Simulation summary

According to DFT-PBEsol, a CrFe$_{5}$Al$_{4}$(101) slab (P4/mmm, #123) (11.0 Å film) (remark: doubtful) has a ⟨d$_{NN}$⟩ of 2.387 Å, a height difference between the highest and lowest nuclei in the film of 10.46 Å and a smallest interatomic separation of 2.221 Å. At the DFT-r2SCAN level, a Sc$_{2}$SiS(11$\bar{2}$0) slab (R$\bar{3}$m, #166) (3.7 Å film) shows a ⟨d$_{NN}$⟩ of 2.511 Å, a height difference between the highest and lowest nuclei in the film of 2.429 Å and a smallest interatomic separation of 2.492 Å.